When gaseous CF2ClCF2Cl (name: 1,2-dichlorotetrafluoroethane) is calculated with G0W0@ωB97X-D3(BJ)//ωB97X-D3(BJ) (remark: not checked against measurements), the negative of the energy of occupied level 21 relative to vacuum, counted from the highest, degenerate levels grouped is 39.0 eV and the negative of the energy of occupied level 22 relative to vacuum, counted from the highest, degenerate levels grouped is 41.0 eV.